DFT results

Calculations on a Cl atom (in BCl2; bonded to B, and to Hf of the surface) of reacted BCl3 (split into BCl2 (on Hf and O) and Cl (on Hf)) on bare monoclinic HfO2(001) (coverage 0.95 per nm²) with r2SCAN+rVV10 (remark: the surface is metastable, as it has a lower form; other products may be lower) yield a Cl–B bond length of 1.91 Å, a Cl(adsorbate)-Hf(surface) bond distance of 2.77 Å and a vertical distance above the highest heavy atom of the adsorbate-free surface of 1.6 Å.
Calculations on the reaction Hf(NMe2)4 → C8H23HfN4* + H* (by C-H scission; Hf(NMe2)4 = tetrakis(dimethylamido)hafnium) at a full inhibitor layer of hexafluoroacetylacetone (enol) (bound by Hhfac → C5HO2F6* + ½ H2; 2.7 per nm²), less one molecule per cell, on clean Cu(111) (surface cell area 1.48 nm², p = 10 Pa) with transition-state theory on optB88-vdW//r2SCAN+rVV10 (remark: not checked against measurements; an unconfirmed saddle; the inhibitors move aside, over an unknown barrier; with estimated vibrations) yield an Arrhenius activation energy at 250 °C, relative to the adsorbed state of 0.46 eV, a decadic logarithm of the rate coefficient in s⁻¹ for reaction out of the adsorbed state at 250 °C of 5.5 and a log10 of the reactive sticking coefficient at 250 °C of -2.1.
Calculations on near-interface N vacancy in Al2O3/Al0.25Ga0.75N(0001) (1.5 Å inside Al0.25Ga0.75N from interface 1, where its Ga face (0001) meets Al2O3, site with bonds to 1 Al and 3 Ga) with HISS (remark: one site in one model; shallow levels aren't counted; the defect moves or rebonds away from this site) yield a q(EF = E_VBM), Al0.25Ga0.75N of 3 e and an equilibrium charge state with EF at the conduction band edge of Al0.25Ga0.75N of -1 e.
Calculations on Ca-Ti co-doped wurtzite Al0.67Sc0.33N with 2.08% Ca and 2.08% Ti on the cation sites (zero pressure, one Al30Sc16TiCaN48 SQS, single-domain state) with r²SCAN (remark: the same calculation in r2SCAN+rVV10 missed its lab check) yield a piezoelectric strain coefficient d33 of 23.3 pm/V, a piezoelectric strain coefficient d31 of -8.3 pm/V, a piezoelectric strain coefficient d15 of -2.3 pm/V and a piezoelectric strain coefficient d33,f of a laterally clamped film, along c of 12.52 pm/V.